* wurtzite InN (space group P63mc), +1.5% shear strain between [1-100] and [0001]: HSE12s calculated band gap 0.80 eV; vs expt.: unstrained InN (P63mc): band gap 0.7 eV (approximate)
* tetragonal Tl₂ZnGeS₄ (space group I4̄2m): HSE06 calculated band gap 1.39 eV
* tetragonal B₄CO₄ (space group I4̄), at 5 GPa: LC-ωPBE calculated band gap 12.63 eV
* ZnAl₂O₄ spinel, -1% biaxial strain in the (001) plane: r2SCAN calculated band gap 4.84 eV
* tetragonal beryllium zinc telluride BeZn₃Te₄ (space group P4̄m2), -2.4% biaxial strain in the (100) plane: DD-RSH-CAM+SOC calculated band gap 2.32 eV
* tetragonal Ir-Co-Ni compound Ir₁₀CoNi (space group I4/mmm): HISS (remark: doubtful: the cell isn't fully relaxed) calculated band gap 0.00 eV
* SrLaPd2Sb2 (space group P-3m1): HSE06 calculated band gap 0.00 eV
* AlB2-type NbB₂, +2.4% shear strain between [11-20] and [0001]: HSE06 calculated band gap 0.00 eV; vs expt.: unstrained NbB2 (AlB2 type, P6/mmm): band gap 0 eV (a metal, no gap)
* tetragonal Ni-Al-Pb compound NiAl₄Pb (space group P4/mmm): r2SCAN calculated band gap 0.00 eV
* monoclinic potassium lead bismuth antimonide K₄Pb₂BiSb₃ (space group Cm): optB86b-vdW calculated band gap 0.00 eV
* D022 MoNi₃ (space group I4/mmm): OFR2 calculated band gap 0.00 eV
* trigonal chromium hafnium arsenide CrHfAs₂ (space group P3̄m1), +1% biaxial strain in the (0001) plane: HSEsol calculated band gap 0.00 eV